The etch step *YF3 + HF(g) → *YF3-F + H (on 1 O), where F is shared with Y (HF splitting its H-F bond) on fluorinated bixbyite Y2O3(111), with 9.3 F per nm² (1.94 nm² cell) was studied in r²SCAN+rVV10 (remark: one edge is a state of the slab's back; the surface has many forms, and lower ones may exist), where its slab valence band maximum (VBM) including surface states, relative to vacuum, before reaction equals -5.62 eV and its E_LUMO − E_vac of the slab before reaction equals -2.05 eV. Within G0W0@ωB97X-D3(BJ)//ωB97X-D3(BJ), gaseous YH(OMe)2 (name: hydridodimethoxoyttrium) (remark: not checked against measurements) is found to have a binding energy of the occupied level numbered 7 from the HOMO, degenerate sets counted once of 21.6 eV, a binding energy of the occupied level numbered 8 from the HOMO, degenerate sets counted once of 29.3 eV, a binding energy of the occupied level numbered 9 from the HOMO, degenerate sets counted once of 32.6 eV and a binding energy of the occupied level numbered 10 from the HOMO, degenerate sets counted once of 33.1 eV. Within RPBE on rescaled r²SCAN geometries, the V_C–N complex in Ti2AlC (P6_3/mmc, hexagonal) (C vacancy creation plus N insertion beside 6 Ti, chemical potentials set by N2 gas and pure carbon) (remark: not checked against measurements) is found to have an E_sol (no ZPE) of -1.52 eV and a ZPE-corrected solution energy (ZPE from r2SCAN) of -1.50 eV. Cd on Ga's site next to In on Ga's site in wurtzite GaN (P63mc) (charge 0, spin 1/2, about Cs symmetry, nucleus: Cd with 4 N at 2.14 to 2.25 Å, part of the defect, 2.25 Å from the atom with the most spin) was studied in HSE06 hybrid DFT (remark: the isotropic part lacks core polarization), where its Fermi contact coupling constant of ¹¹¹Cd equals 443 MHz and its axial hyperfine parameter b of ¹¹¹Cd (defined by A∥ = a + 2b) equals -48.0 MHz. An O atom (bonded to 1 In and 2 Ga; 3.56 Å from the defect) at interstitial H (charge -1; as a hydroxyl; nearest metals Ga at 2.6 Å, In at 2.7 Å, Ga at 2.8 Å, Ga at 2.9 Å and Ga at 3.2 Å) in amorphous In-Ga oxide (In:Ga = 1:5) was studied in r2SCAN meta-GGA (remark: not checked against measurements; a learned potential made the glass; metals trap two of the electrons, and in HSE06 such forms are almost never as stable as charge +1; includes a lasting rearrangement of the glass; without the cell's charged background, about 0.2 eV higher per unit of positive charge; with the core hole its sign may differ), where its initial-state contribution to the O 1s binding energy shift from the average over O atoms in the defect-free film equals -0.62 eV and its initial-state ΔBE(O 1s) vs. the same atom without the defect equals 0.00 eV. Within LAK ΔSCF on r²SCAN geometries, a Ga atom (with a share of the trapped electrons; neighbours O at 1.84, 1.94 and 2.00 Å; nearest metal Ga at 2.46 Å; 1.52 Å from the defect) at an O vacancy (charge 0; the missing O was bonded to 3 Ga; nearest metals Ga at 1.5 Å, Ga at 1.6 Å, Ga at 2.1 Å, Ga at 3.6 Å and Ga at 3.7 Å) in gallium zinc oxide (amorphous, 5 Ga per 1 Zn) (remark: not checked against measurements; a learned potential made the glass) is found to have a Ga 2p XPS binding energy shift vs. the mean over Ga atoms in the defect-free film of -0.16 eV. Si-N bond breaking in silicon nitride (modeled by the cluster Si(NHSiH3)2(OH)-NHSiH3) by an aqueous F⁻/NH4⁺ etchant (explicit solvation by 3 extra waters, 1 molar etchant in preassociated form, associative channel) was studied in PBE0-D3(BJ)/SMD//B3LYP-D4 (remark: this method missed its lab check; ωB97M-V's Si-N barriers are far below those from measured etch rates), where its Gibbs free energy of activation ΔG‡ at 25 °C for the greatest climb from the reactants or any previously reached minimum equals 49.0 kJ/mol and its log10(k_Eyring/s⁻¹) per bond at 25 °C with 1 mol/L pre-associated etchant equals 4.2. Lanthanum-site calcium in hexagonal lanthanum sesquioxide was studied in HSE06 hybrid DFT (remark: a further charge may be stable; not checked against measurements), where its maximum stable charge state equals 1 e and its lowest stable defect charge state equals -1 e. Zirconium-site yttrium complexed with the oxygen vacancy in ordered Hf0.5Zr0.5O2 (Pc, monoclinic) (ordered alloy, lowest-energy configuration for each charge state) was studied in DD-r²SCAN (remark: not checked against measurements), where its (2+/+) defect level above the top of the valence band equals 0.78 eV, its pressure derivative of the (+2/+1) level position above the valence-band maximum equals -4 meV/GPa and its pressure dependence of the (+2/+1) level depth below E_C, d(E_C − E_T)/dP equals 18 meV/GPa. Within r²SCAN molecular dynamics, one impact of a neutral 25 eV Kr atom on amorphous SiO2 surface with a free OH density of 1.4 nm⁻² (incident along the normal, aimed at a point 0.1 Å from the highest Si atom, on a line that passes 1.28 Å from O at the top and 1.96 Å from H 0.1 Å above the top, slab at 0 K) (remark: the total energy wasn't well conserved; one trajectory, not a mean; a learned potential made the glass) is found to have a residual kinetic energy of the retained atoms when the run ends at 405 fs of 6.78 eV, an increase in potential energy at the end of the 405 fs run of 9.29 eV and an energy transferred to the surrounding solid, modelled by damping, over the full 405 fs trajectory of 9.18 eV. a dangling bond of Si3≡Si• type near the Si(001)/HfO2 interface (0.7 Å into the Si from interface 2, the lower (001) face of Si against HfO2, total charge 0, reaction: Si-H + H′2 → Si-H′ + HH′) was studied in r2SCAN meta-GGA (remark: one path at one site in one model; only H's modes are counted; the same calculation in HSE06 missed its lab check), where its zero-point energy correction to the forward activation energy, with hydrogen equals -0.024 eV, its zero-point energy contribution to the forward reaction barrier for deuterium equals -0.017 eV, its zero-point correction to the reverse barrier with hydrogen equals -0.111 eV, its ΔZPE of the reverse barrier with deuterium equals -0.079 eV, its reaction ZPE change, products minus reactants, with ¹H equals 0.088 eV and its ΔZPE of reaction for D equals 0.062 eV. Within PBEsol on r²SCAN geometries, interstitial ruthenium diffusion in hafnium(IV) carbide (Fm-3m, cubic) (remark: not checked against measurements) is found to have a barrier to long-range 3D migration of 0.77 eV and a solution energy at the highest saddle point, relative to bulk Ru of 9.56 eV.